Calculations on a neutral As monovacancy (next to 1 Ga and 3 In) in indium gallium arsenide In4GaAs5 (Cm) (30-atom cell, from the pure elements) with PBE yield a formation energy of 2.45 eV.
Calculations on Ge3Si7 (Imm2) with PBEsol yield a shear modulus (Hill average) of 58.21 GPa and a Young's modulus (Hill average) of 142.6 GPa.
Calculations on the (100) surface of Ag3Al (Pmmn) (4.6 Å film) with PBEsol (remark: doubtful) yield a density of states within about 0.2 eV of the Fermi level of 0.460 states/eV per atom.
With PBEsol, we obtain for Sc2AlBP4 (Cm) a volume of 18.7 Å³/atom.